formula & space group & case & functional & energy of formation [eV per atom] \\
\hline
Pd3Y4Si & #25 & - & r2SCAN+rVV10 & -0.89 \\
GaSrAsO & #63 & - & r2SCAN+rVV10 & -1.66 \\
AlBi3Si6O18 & #143 & - & r2SCANh & -2.55 \\
Sc2Ru & Fd-3m & - & PBEsol & -0.37 \\
Nb5Re & Cmmm & - & r2SCAN & -0.16 \\
Hf3YO & #221 & - & r2SCAN & -0.91 \\
NiGa7B8F32 & #1 & - & r2SCAN & -2.58 \\
Ti8PbCa7Te8O48 & #149 & - & r2SCANh & -2.38 \\
IrFe3Nb2 & #194 & NSP calculation & r2SCAN & 0.02 \\
CrTa2 & #139 & - & r2SCAN+rVV10 & 0.06 \\
Co6Fe & #148 & - & r2SCAN & 0.00 \\
Al3Fe7 & #12 & - & r2SCAN & -0.17 \\
V3TlO8 & #11 & - & HSE06 & -2.21 \\
In6Pt4Ca & #187 & - & r2SCAN & -0.67 \\
Ta3NaN5 & #63 & - & r2SCAN & -1.18 \\
Sn2Ca6NF & #225 & - & HSE06 & -1.32 \\
GaMo4S8 & F-43m & - & r2SCAN & -0.93 \\
Ta5Nb2 & I4/mmm & - & r2SCAN & 0.00 \\
NaSr2Ge3O9H & #2 & - & r2SCAN & -2.21 \\
Nb2W3Mo4 & I4/mmm & - & r2SCAN & -0.09 \\
Y3C & #12 & - & r2SCAN+D4 & -0.27 \\
Zr4C3O & C2/m & - & r2SCAN & -1.53 \\
V4TlO10 & #12 & - & r2SCAN+U & -2.23 \\
Mo2Si & #140 & - & r2SCAN & -0.32 \\